Simulation summary

[PBE] RuAl in R-3m: lattice parameter a = 4.248 angstrom, lattice parameter c = 5.198 angstrom, mass per unit volume = 7.850 g/cm^3, mean NN distance = 2.599 angstrom, average distance between Ru and its 8 nearest neighbours = 2.601 angstrom [measured: RuAl (CsCl type (B2), Pm-3m): density = 7.87 g/cm³ (theoretical density)]
[LDA] CuTe, P substituting for Te in a sheet, 25% P (remark: doubtful): density of states within about 0.4 eV of the Fermi energy = 0.343 states/eV per atom
[r2SCAN] orthorhombic N3Ti2Zr in Immm, substitutional manganese on the titanium site (Mn_Ti), 25% Mn: lattice parameter a = 3.104 angstrom, b = 4.406 angstrom, lattice parameter c = 9.306 angstrom, ⟨dNN⟩ (dopant site, 6-fold coordination) = 2.230 angstrom, relative change in volume per atom = 1.412 %
[r2SCAN] orthorhombic molybdenum diphosphide in Cmc2_1, (010) face, 16.7 Å film: work function φ = 4.85 eV
[LDA] tetragonal AlAs4Ga4P in I-4m2, (100) face, 8.0 Å film: valence band maximum below the vacuum level = 5.27 eV
[LDA] fcc nickel, (001) face, 5.3 Å film (remark: doubtful: it includes the strain energy of another functional's geometry): surface energy σ = 3.09 J m-2 [measured: Ni (Fm-3m): mean surface energy = 1.81 J/m² (solid-vapor, at the melting point)]
[r2SCAN] marcasite iron ditelluride in Pnnm, (001) face, 9.7 Å film (remark: doubtful: the gap is so narrow that the bands may be crossed or inverted): computed minimum vertical band gap = 0.155 eV
[PBEsol] rhombohedral Sb2SiZn in R3m, (11-20) face, 6.4 Å film (remark: doubtful: it includes the strain energy of another functional's geometry): surface energy σ = 0.44 J m-2
[PBE] face-centered cubic copper, (110) face, 14.2 Å film: density of states within about 0.2 eV of the Fermi energy = 0.303 states/eV per atom
[PBEsol] tetragonal Co2Si2Zr in I4/mmm, (100) face, 7.4 Å film: mean NN distance = 2.327 angstrom, slab thickness d between the centres of the outermost atoms = 5.864 angstrom, minimum nearest-neighbour distance = 2.193 angstrom
[PBEsol] CoPd2Ni in Pmm2: lowest ω_opt(Γ) (< 0 if imaginary) = 122.2 1/cm
[PBEsol] rhombohedral BaTiO3 in R3m, Fe substituting for Ti, 1 in 7: computed largest energy gap near the Fermi level = 1.014 eV, computed HOMO-LUMO gap = 0.000 eV [measured: undoped BaTiO3 (tetragonal, P4mm): band gap = 3.3 eV]
[B3LYP] monoclinic AlN6Sc3Y2 in C2/m, (010) face, 14.6 Å film: valence band maximum below the vacuum level = 3.45 eV
[PBE] CSTa2, film with its surfaces parallel to the (11-20) planes, about 8 Å thick (on the ordered crystal's own axes), with Si for the outermost C: density of states within about 0.2 eV of the Fermi energy = 0.522 states/eV per atom
[optB88-vdW] monoclinic AgGaSeTe in Cm, (010) face, 7.9 Å film (remark: doubtful: it includes the strain energy of another functional's geometry): surface energy σ = 0.26 J m-2
[PBEsol] cubic C4Nb3Ti in Pm-3m: density of states within about 0.4 eV of the Fermi energy = 0.341 states/eV per atom, alloy formation enthalpy from the Fm-3m parent compounds TiC and NbC = -16.97 meV atom⁻¹
[PBEsol] monoclinic hafnium diselenide in P2_1/c, (001) face, 9.9 Å film: electron affinity = 4.37 eV
[HSE06] cubic diamond (carbon), (111) face, 8.2 Å film, hydrogen-capped: computed electronic band gap = 3.52 eV [measured: bulk C (diamond, Fd-3m): band gap = 5.6 eV]
[revPBE+D3(BJ)] beta-cristobalite SiO2 in I-42d, (110) surface, 7.1 Å film: electron affinity = 4.29 eV [measured: SiO2 (amorphous): electron affinity = 0.9 eV (298 K)]
[r2SCAN] cubic calcium hydride fluoride in F-43m, (110) face, 11.5 Å film: computed minimum vertical band gap = 4.889 eV
[PET-OMat-S (machine-learned potential)] orthorhombic BrCaCl5Rb2Sn in Amm2: maximum zone-centre vibrational frequency of the computational cell = 235.7 1/cm
[MACE-MPA-0 (machine-learned potential)] monoclinic GeS4Se4SiSn2 in C2: Hill shear modulus = 10.44 GPa, polycrystalline Young's modulus (Hill) = 25.81 GPa, maximum zone-centre vibrational frequency of the computational cell = 471.3 1/cm, alloy formation enthalpy from the C2 parent compounds SnGeS2Se2 and SnSiS2Se2 = 0.271 meV atom⁻¹, Poisson's ratio (Hill) = 0.236, longitudinal sound speed in the polycrystalline material = 2.828 km/s
[PBEsol] NiSi2 in Fm-3m, (111) surface, 15.6 Å film: mean NN distance = 2.317 angstrom, slab thickness d between the centres of the outermost atoms = 13.80 angstrom, minimum nearest-neighbour distance = 2.295 angstrom
[PBEsol] cubic Co4NbTa in F-43m, neutral tantalum monovacancy (V_Ta), 24-atom cell, from the pure elements: formation energy E_f = 2.58 eV